WMoS3Se (P3m1), uniaxial strain ∥ [0001]: -3.6% / GFN1-xTB (tight binding) / mean atomic volume 17.2 Å3/atom
CoNi3Si8 (P4/mmm), +2.25% shear strain between [110] and [001] / DFT-LDA / avg. NN distance rNN 2.285 angstrom / minimum distance from Si to its nearest neighbors 2.282 angstrom / maximum first-shell Si–neighbour separation r_max 2.701 angstrom
ZnSiN2 (P3m1) / r2SCAN meta-GGA / effective mass of electrons 0.25 mₑ
W3Mo5 (C2/m), +4.5% [001]/[010] shear strain / PET-OMAD-S (machine-learned potential) / strain-induced change in total energy 10.93 meV per atom / shear stress 5.032 GPa